DFT results

We ran DFT (r2SCAN) on the (11-1) surface of U2Al (C2/m) and found that its electron work function is 3.6 eV.
We ran DFT (r2SCAN) on the (110) surface of TmAu4 (I4/m) and found that its electron work function is 4.8 eV.
When the (041) surface of Sr5Ga2As6 (Pbam) is calculated with DFT (r2SCAN), the electron work function is 3.8 eV.
We ran DFT (r2SCAN) on the (0001) surface of LiGdZn2Ge2 (P-3m1) and found that its electron work function is 3.4 eV.
When a (001)-oriented Y3Se2 surface (Pnma) is calculated with DFT (r2SCAN), the electron work function is 3.0 eV.
When a (-111)-oriented W11Al4 surface (P-1) is calculated with DFT (r2SCAN), the electron work function is 4.5 eV.
When a (201)-oriented TaNb6Ga surface (Pm-3) is calculated with DFT (r2SCAN), the electron work function is 4.2 eV.
When a (100)-oriented W3Al2GeSi3 surface (C2) is calculated with DFT (r2SCAN), the electron work function is 4.4 eV.
When the (310) surface of MgZr4N5 (I4/m) is calculated with DFT (r2SCAN), the electron work function is 2.1 eV.
We ran DFT (r2SCAN) on the (116) surface of SmNi2P2 (I4/mmm) (no spin) and found that its electron work function is 3.7 eV.
We ran DFT (PBEsol) on a (010)-oriented CrB-type zirconium monosilicide surface and found that its electron work function is 3.2 eV.
We ran DFT (r2SCAN) on a (102)-oriented Hf5Si4 surface (P4_12_12) and found that its electron work function is 4.0 eV.
When a (100)-oriented PdSnSe2 surface (C2/m) is calculated with r2SCAN+rVV10, the electron work function is 4.8 eV.
We ran r2SCAN+rVV10 on the (101) surface of ScAsS (P4/nmm) and found that its electron work function is 5.2 eV.
We ran r2SCAN+rVV10 on a (103)-oriented NaSn2Se3 surface (Immm) and found that its electron work function is 4.6 eV.
We ran DFT (r2SCAN) on a (110)-oriented ScRh4Si2 surface (Pnma) and found that its electron work function is 4.2 eV.
When the (20-21) surface of PdTl (P63/mmc) is calculated with DFT (r2SCAN), the electron work function is 3.9 eV.
When a (11-21)-oriented Cu2ZrSn surface (P6_3/mmc) is calculated with DFT (r2SCAN), the electron work function is 4.3 eV.
When a (10-10)-oriented Tc2Fe3Al4 surface (P-3m1) is calculated with DFT (r2SCAN), the electron work function is 4.3 eV.
We ran DFT (r2SCAN) on a (01-12)-oriented Ca2Pd3Cu surface (R-3m) and found that its electron work function is 3.4 eV.
When a (100)-oriented Sc2PdGe surface (P2_1/m) is calculated with DFT (r2SCAN), the electron work function is 3.4 eV.
When a (103)-oriented MgTaRh2 surface (P4/mmm) is calculated with DFT (r2SCAN), the electron work function is 4.1 eV.
When a (101)-oriented Cu3Au4Al surface (I4/mmm) is calculated with DFT (r2SCAN), the electron work function is 4.8 eV.
We ran DFT (r2SCAN) on a (001)-oriented HfZrO surface (P2_1/c) and found that its electron work function is 3.2 eV.